{"formula": "V_O-2H complex in a-InGaZnO with In:Ga:Zn = 3:1:2", "xc": "HSE06", "remark": "a learned potential made the glass; not checked against measurements; in r2SCAN it would probably ionise first at some sites; a larger cell would probably lower r2SCAN's barrier at most sites", "standard deviation among sites of the lowest energy barrier for two metal-bonded hydrogen atoms to combine into H2 in a single hop (charge 0) [eV]": 0.18}
{"formula": "c-indium sesquioxide", "case": "point defect Al_{In}, In site with S6 symmetry, neutral charge state, defect concentration 1 × 10²⁰ cm⁻³", "xc": "PBEsol (partly with r²SCAN force constants) + T-matrix and Boltzmann transport", "remark": "the same calculation in r2SCAN missed its lab check", "mean phonon relaxation rate due to defect scattering at 0.5 THz [ns⁻¹]": 0.015, "mean phonon relaxation rate due to defect scattering at 1 THz [ns⁻¹]": 0.23, "mean phonon relaxation rate due to defect scattering at 1.5 THz [ns⁻¹]": 1.2, "mean phonon relaxation rate due to defect scattering at 2 THz [ns⁻¹]": 4.0, "mean phonon relaxation rate due to defect scattering at 3 THz [ns⁻¹]": 27, "mean phonon relaxation rate due to defect scattering at 4 THz [ns⁻¹]": 38}
{"formula": "fourth transition state in the aqueous cleavage of the Si-O bond of Si(OH)2-O in the ring Si(OH)2O(SiH2O)4 (a cluster model of SiO2) by water", "case": "3 further explicit waters, in pure water, associative path; at this point: Si-O breaks", "xc": "B3LYP-D4/C-PCM", "d(Si–O) for the bond to the leaving group [angstrom]": 2.218, "modulus of the imaginary frequency ωi [cm^-1]": 123}
{"formula": "Cu(acac)2 adsorbed on Al-terminated θ-CuAl2(001) precovered with 1.6 acac per nm²", "case": "1.83 nm² cell, acac: acetylacetonate", "xc": "optB88-vdW//rev-vdW-DF2", "remark": "the same calculation in rev-vdW-DF2 missed its lab check on clean surfaces; the surface itself rearranges; the layer rearranges into a higher form than its reference, and a lower one may exist; it may split as it lands", "energy of adsorption (negative = exothermic) [eV]": -4.52}
{"formula": "gaseous ScCl2(OMe)", "case": "name: dichloro(methoxo)scandium", "xc": "binary-encounter-Bethe (BEB) theory on Hartree-Fock orbitals with an ωB97M-V threshold", "remark": "not checked against measurements; Hartree-Fock's electronic state may differ from DFT's", "total ionization cross section at an incident electron energy of 12 eV [Å²]": 0.131, "total ionization cross section at an incident electron energy of 15 eV [Å²]": 1.69, "total ionization cross section at an incident electron energy of 20 eV [Å²]": 4.85, "total ionization cross section at an incident electron energy of 30 eV [Å²]": 9.14, "total ionization cross section at an incident electron energy of 50 eV [Å²]": 12.7, "total ionization cross section at an incident electron energy of 70 eV [Å²]": 13.5}
{"formula": "180° polarization domain wall on (21-30) in wurtzite-structure Al0.667Sc0.333N", "case": "array of kinks spaced 2.5 cells apart on an IDB*, wall moves as the kinks move, one random distribution of the atoms over 216 sites", "xc": "LDA on r²SCAN+rVV10 geometries", "remark": "not checked against measurements", "areal energy density of the domain wall [mJ/m²]": 203}
{"formula": "aqueous half-reaction [Cu(CH2N5)(H2O)5]⁺ + e⁻ ⇌ [Cu(CH2N5)(H2O)] + 4 H2O", "case": "ligand, in any protonation state: 5-aminotetrazolate", "xc": "r²SCAN-D4/SMD//B3LYP-D4 with 12 explicit outer waters", "remark": "the method's mean absolute error on like measurements is 0.30 V; a structure keeps a stray imaginary mode", "standard potential E° vs. SHE [V]": 0.19}
{"formula": "gaseous AlH2(vinyl)", "case": "name: dihydrido(vinyl)aluminium", "xc": "binary-encounter-Bethe (BEB) theory on Hartree-Fock orbitals with an ωB97M-V threshold", "remark": "not checked against measurements", "σ_max (total electron-impact ionization) [Å²]": 8.70, "electron impact energy at maximum σ_ion [eV]": 64}
{"formula": "diamond cubic Si", "sg": "Fd-3m", "case": "interstitial Mo, charge +1, spin 1/2, about C3v symmetry, nucleus: Mo with 10 Si at 2.43 to 2.80 Å, part of the defect and with the most spin", "xc": "PBEsol on HSE06 geometries", "remark": "not checked against measurements; sensitive to the k-mesh", "eQV_zz/h for ⁹⁵Mo [MHz]": -0.45}
{"formula": "CH3CHCHC(CH3)O(a) → CH3CCHC(CH3)O(a) + H(a) on CoSi(100)-Co/Si", "xc": "RPBE//rev-vdW-DF2", "remark": "not checked against measurements", "reaction energy relative to isolated adsorbed species, without coadsorbate interactions [eV]": 0.85}
{"formula": "amorphous oxide with a metal composition of In:Ga:Zn = 2:1:1", "case": "O atom (bonded to 3 In; 3.69 Å from the defect) at interstitial H (charge -1; as H on metal; nearest metals Ga at 1.9 Å, In at 2.0 Å, Zn at 2.5 Å, In at 3.0 Å and In at 3.1 Å)", "xc": "HSE06 on r²SCAN geometries", "remark": "such values missed their lab check; a learned potential made the glass; usually not the lowest form at this charge", "¹⁷O quadrupolar coupling constant C_Q [MHz]": 4.89}
{"formula": "B substituting for one Si atom at a depth of 0.7 Å in Si/Ti-terminated TiSi(210)", "case": "axes b < c < a", "xc": "rev-vdW-DF2", "remark": "this method missed its lab check on pure metals", "reaction energy of B-for-Si substitution by BH3 gas, with 3/2 H2(g) and solid Si as by-products [eV]": -0.05, "E_segr from a like site at 5.0 Å depth to this site (negative if exothermic) [eV]": 0.53}